Computed values

Q: What does r2SCAN+rVV10 give for Cs6Br2Cl3F (C2/m)?
A: The calculated band gap is 5.06 eV.

Q: What does r2SCAN meta-GGA give for PrAuSn (P6<sub>3</sub>/mmc) (remark: 4f levels left out)?
A: The calculated band gap is 0.00 eV.

Q: What does r2SCAN meta-GGA give for Na2CaNbF8 (I-4m2)?
A: The calculated band gap is 0.50 eV.

Task: estimate the HSE06 hybrid DFT result for KUTaO<sub>6</sub> (Imma).
Answer: calculated band gap 3.60 eV

Q: What does HSE06 hybrid DFT give for KCu<sub>2</sub>TaS<sub>4</sub> (Ama2)?
A: The calculated band gap is 3.04 eV.

Q: What does HSE06 hybrid DFT give for CsPdScCl<sub>6</sub> (P312)?
A: The calculated band gap is 2.64 eV.

Q: What does HSE06 hybrid DFT give for EuYCuSeS<sub>2</sub> (Cmcm)?
A: The calculated band gap is 1.50 eV.

Task: estimate the HSE06 hybrid DFT result for GeAs<sub>4</sub>S<sub>8</sub> (F-43m).
Answer: calculated band gap 1.46 eV

Q: What does HSE06 hybrid DFT give for CrSn<sub>2</sub>V<sub>3</sub>(PO<sub>4</sub>)<sub>6</sub> (P1)?
A: The calculated band gap is 1.49 eV.

Task: estimate the r2SCAN meta-GGA result for MnNi<sub>6</sub>Pt<sub>12</sub> (R-3).
Answer: calculated band gap 0.00 eV

Task: estimate the HSE06 hybrid DFT result for Cs<sub>5</sub>TlCl<sub>6</sub> (C2/m).
Answer: calculated band gap 5.68 eV

Task: estimate the HSE06 hybrid DFT result for CsPuTe<sub>2</sub> (R-3m).
Answer: calculated band gap 1.34 eV

Q: What does HSE06 hybrid DFT give for TlCdBrCl<sub>2</sub> (Cmcm)?
A: The calculated band gap is 3.62 eV.

Q: What does HSE06 hybrid DFT give for K2Pu(BO3)2 (R-3m)?
A: The calculated band gap is 2.77 eV.

Q: What does r2SCAN+rVV10 give for SrCaAuBi (F-43m)?
A: The calculated band gap is 0.50 eV.

Q: What does r2SCAN meta-GGA give for Y3CSb (Cmmm)?
A: The calculated band gap is 0.00 eV.